First-principles data

PBEsol run on intermetallic Ti2Nb3Ru5, thin film exposing the (100) face, approx. thickness: 13 Å, orientation: {211} (parent cubic basis), substitution: Al for outermost Ru finished: work function = 4.3 eV